Calculated properties

We ran r²SCAN on h-BN-type MgO (temperature: 300) and found that its lattice thermal conductivity in its best direction at 300 K by the Boltzmann equation in r2SCAN is 128.95 W/(m K), its mean lattice thermal conductivity with one isotope of each element at 300 K by the Boltzmann equation in r2SCAN is 88.56 W/(m K), its share of the heat-carrying phonons' scattering that is by four-phonon collisions at 300 K by the Boltzmann equation in r2SCAN is 5.6 %, its free path beyond which half of the heat is carried at 300 K by the Boltzmann equation in r2SCAN is 87.9 nm, its lattice thermal conductivity along a at 300 K by the Boltzmann equation in r2SCAN is 58.34 W/(m K) and its lattice thermal conductivity along b at 300 K by the Boltzmann equation in r2SCAN is 58.34 W/(m K). Experimentally, MgO (cubic, Fm-3m) has a thermal conductivity of 37.7 W/(m K) (311 K).